First-principles data

NiVO4 [C2/c] / r2SCAN+U / bulk modulus B0 92 GPa
CsPrHgTe3 [No. 63] / r2SCAN+rVV10 / bulk modulus B0 21 GPa
ZrP2Se6 [R3] / r2SCAN+rVV10 / bulk modulus B0 18 GPa
Co4ZnSi3 [No. 146] / DFT-r2SCAN / bulk modulus B0 212 GPa
TiSi [Fm-3m] / DFT-r2SCAN / bulk modulus B0 118 GPa
Li4IrO4 [No. 87] / DFT-r2SCAN / bulk modulus B0 66 GPa
Hf3Ir [No. 121] / r2SCAN+rVV10 / bulk modulus B0 146 GPa
MgHgSn2P4 [No. 82] / DFT-r2SCAN / bulk modulus B0 64 GPa
ScHf2Sn [No. 63] / DFT-r2SCAN / bulk modulus B0 88 GPa
Ni2ZnSi2 [No. 164] / DFT-r2SCAN / bulk modulus B0 170 GPa
Na4Ni5O10 [No. 2] / r2SCAN+U / bulk modulus B0 122 GPa
ErBiCl6 [No. 38] / r2SCAN+rVV10 / bulk modulus B0 31 GPa
Y3GaN2 [No. 194] / DFT-r2SCAN / bulk modulus B0 113 GPa
Mn3WO6 [No. 148] / r2SCAN+U+rVV10 / bulk modulus B0 140 GPa
TaMoN [P4/nmm] / DFT-r2SCAN / bulk modulus B0 324 GPa
hexagonal MnSb / DFT-r2SCAN / bulk modulus B0 55 GPa